Simulation summary

SnO$_{2}$ (tin dioxide) (space group P6$_{3}$/mmc) / DFT-PBE / theoretical density 2.828 g/cm³ / average nearest-neighbor distance 1.930 Å / cell length a 6.303 Å / c-axis lattice parameter 10.29 Å / average Sn-site bond length (4 nearest neighbors) 1.930 Å [experiment: SnO2 (cassiterite, P42/mnm): density = 6.95 g/cm³ (single crystal)]
Hf3NbN4 (space group C2/m), +2.4% biaxial strain in the (010) plane / DFT-PBEsol / cell length a 10.70 Å / b 3.104 Å / c-axis lattice parameter 5.649 Å / theoretical density 12.32 g/cm³ / average nearest-neighbor distance 2.234 Å / shortest bond length from N to its first coordination sphere 2.221 Å
intermetallic Cu$_{3}$Sn (space group P6$_{3}$/mmc) / DFT-PBEsol (remark: doubtful: the k-mesh, or the interpolation on it, may be too coarse; without LO-TO splitting) / highest-frequency Γ mode without LO–TO splitting 229 1/cm
InAlN2 (space group Pna21) / DFT-r2SCAN / volume 12.7 Å3/atom